Calculated properties

We ran Tersoff (force field) on zinc-blende GaAs [F-43m] (-1.5% uniaxial strain along [110], other dimensions held) and found that its E(ε) − E(0) is 2.048 meV per atom and its uniaxial stress (+ tensile, − compressive) is -1.968 GPa.

We ran PET-OMat-S (machine-learned potential) on cubic rhenium(VI) oxide [Pm-3m, cubic] ((001)-plane biaxial strain: +2.4%) and found that its E(ε) − E(0) is 28.43 meV per atom and its mean in-plane stress σ_∥ (positive = tensile) is 13.16 GPa.

We ran PET-OMAD-S+D3(BJ) (machine-learned potential) on 2H-stannic sulfide [P-3m1, trigonal] ((0001)-plane biaxial strain: -1.5%) and found that its E(ε) − E(0) is 4.236 meV per atom and its mean in-plane stress σ_∥ (positive = tensile) is -2.219 GPa.

We ran GGA-PBE on lithium iodide [Fm-3m, cubic] (under uniaxial strain of -2% in the [001] direction) and found that its E(ε) − E(0) is 1.045 meV per atom and its uniaxial stress (+ tensile, − compressive) is -0.623 GPa.

When Ga2AlN3 [P3m1, trigonal] ((0001)-plane biaxial strain: +2%) is calculated with GGA-PBEsol, the E(ε) − E(0) is 11.94 meV per atom and the mean in-plane stress σ_∥ (positive = tensile) is 8.509 GPa.

We ran PET-OMat-S (machine-learned potential) on metallic silver [Fm-3m, cubic] ((001)-plane biaxial strain: -3%) and found that its E(ε) − E(0) is 7.334 meV per atom and its mean in-plane stress σ_∥ (positive = tensile) is -2.363 GPa.

We ran PET-OMat-S (machine-learned potential) on β-dimagnesium silicide (under uniaxial strain of -3% in the [001] direction) and found that its E(ε) − E(0) is 6.788 meV per atom and its uniaxial stress (+ tensile, − compressive) is -3.321 GPa.

We ran PBE+D3 on ordered Cd0.5Zn0.5Se [P-4m2, tetragonal] (-3% axial strain along [001] at fixed cross-section) and found that its E(ε) − E(0) is 4.890 meV per atom and its uniaxial stress (+ tensile, − compressive) is -2.322 GPa.

We ran GFN1-xTB (tight binding) on zinc-blende aluminum monophosphide [F-43m, cubic] ((110)-plane biaxial strain: -0.8%) and found that its E(ε) − E(0) is 1.218 meV per atom and its mean in-plane stress σ_∥ (positive = tensile) is -1.159 GPa.

We ran SevenNet-l3i5 (machine-learned potential) on NaInSe2 [R-3m, rhombohedral] ((0001)-plane biaxial strain: -1.2%) and found that its E(ε) − E(0) is 2.032 meV per atom and its mean in-plane stress σ_∥ (positive = tensile) is -1.114 GPa.

We ran GFN1-xTB (tight binding) on B2NAs [P-4m2, tetragonal] (under uniaxial strain of +1.5% in the [110] direction) and found that its E(ε) − E(0) is 2.209 meV per atom and its uniaxial stress (+ tensile, − compressive) is 4.955 GPa.

We ran Stillinger-Weber (force field) on zinc-blende ZnS [F-43m] (+1.5% uniaxial strain along [001]) and found that its E(ε) − E(0) is 0.719 meV per atom and its uniaxial stress (+ tensile, − compressive) is 0.781 GPa.

We ran SevenNet-0+D3(BJ) (machine-learned potential) on rock-salt magnesium monoxide ((111)-plane biaxial strain: -3.6%) and found that its E(ε) − E(0) is 29.31 meV per atom and its mean in-plane stress σ_∥ (positive = tensile) is -15.73 GPa.

When c-boron nitride (under uniaxial strain of +1.5% in the [110] direction) is calculated with GFN1-xTB (tight binding), the E(ε) − E(0) is 3.440 meV per atom and the uniaxial stress (+ tensile, − compressive) is 12.30 GPa.

When platinous sulfide [P42/mmc, tetragonal] (under uniaxial strain of +1.5% in the [001] direction) is calculated with LDA, the E(ε) − E(0) is 2.409 meV per atom and the uniaxial stress (+ tensile, − compressive) is 2.887 GPa.

We ran SevenNet-0 (machine-learned potential) on NaAlSi [P4/nmm, tetragonal] ((001)-plane biaxial strain: +1%) and found that its E(ε) − E(0) is 0.799 meV per atom and its mean in-plane stress σ_∥ (positive = tensile) is 0.594 GPa.